Calculated properties

compound  space group  system  theory  remark  result
In4GaTe3Se2  R3m  (010) surface, 4.2 Å film  DFT (PBEsol)  -  mean NN distance 2.778 Å; geometric slab thickness excluding atomic radii 2.857 Å; closest atom–atom distance 2.630 Å
Ga5Al2P7  Cm, monoclinic  point defect P_Al^{×} (site 1 of 2), 42-atom cell  DD-PBE0  -  calculated max. energy gap near EF 0.966 eV; calculated ε(lowest unoccupied) − ε(highest occupied) 0.762 eV
strontium hexaboride  Pm-3m, cubic  (110) facet, 8.9 Å film  PBEsol+D3(BJ)  doubtful: it includes the strain energy of another functional's geometry  surface energy per unit area 3.40 J m⁻²
NaAg3ZrSe3S  R3m, rhombohedral  -  DFT (PBEsol)  -  εs 7.6
InRhF6  C2/m, monoclinic  nanosheet, 1 layer  HSE12  -  CBM depth below vacuum 4.72 eV
ScCo4Al8  I4/mmm, tetragonal  point defect Al_Co^{×}, 26-atom cell  r2SCAN meta-GGA  -  average displacement of first-nearest-neighbor atoms away from the defect site 0.070 Å; maximum host-atom displacement Δr_max 0.149 Å
Hf2Mn3Ge  P63/mmc, hexagonal  -  SOGGA  doubtful: it includes the strain energy of another functional's geometry  E_f -0.48 eV/atom
HfTi3C2N2  R-3m  neutral Ti vacancy (next to 3 C and 3 N), 32-atom cell, from the pure elements  r2SCAN+D3(BJ)  -  defect formation enthalpy ΔHf 6.47 eV
Mg7Au  Fm-3m, cubic  point defect O_i^{×}, 64-atom cell  DFT (PBEsol)  doubtful  density of electronic states g(E) within roughly 0.4 eV on either side of the Fermi level 0.456 states/eV per atom
InGa2N2As  Imm2  (100) surface, 5.2 Å film  DFT (PBEsol)  -  vacuum work function 4.49 eV
Nb2MoSe2Te4  P3m1, trigonal  point defect Sb_Te (site 3 of 4), 1 in 16  HSE06 hybrid DFT  doubtful: it includes the strain energy of another functional's geometry  substitutional energy 0.88 eV
KZnAs  P-6m2  Si substituting for As, 1 in 12  DFT-LDA  doubtful: it includes the strain energy of another functional's geometry  substitutional energy 1.77 eV